Calculated properties

uncovered monoclinic ZrO₂ (1̄11), ligand transfer O* + SOCl2 → O-SOCl* + Cl*, which hands Cl to a top Zr atom (originally bonded to 6 O), periodic surface cell, 1.33 nm² in area; r2SCAN+rVV10; Bader charge on the reacting Zr atom in the transition state: 2.66 e; Bader charge on the reacting O atom in the transition state: -1.29 e; Bader charge on the reacting S atom in the transition state: 2.03 e; Bader charge on the reacting Cl atom in the transition state: -0.49 e
β-ZrF₄(100) slab, ligand transfer F* + HCl → Cl* + HF, which hands Cl to a top Zr atom (originally bonded to 6 F), periodic surface cell, 1.54 nm² in area; r2SCAN+rVV10; Bader charge on the reacting Zr atom in the transition state: 2.87 e; Bader charge on the reacting F atom in the transition state: -0.70 e; Bader charge on the reacting H atom in the transition state: 0.54 e; Bader charge on the reacting Cl atom in the transition state: -0.49 e